{"compound": "Cs2PdBrCl5", "space_group": "I4mm", "method": "r2SCAN+rVV10 shifted to the HSE06 gap", "refractive index at 589 nm (across c)": 2.22, "refractive index at 589 nm (along c)": 2.36}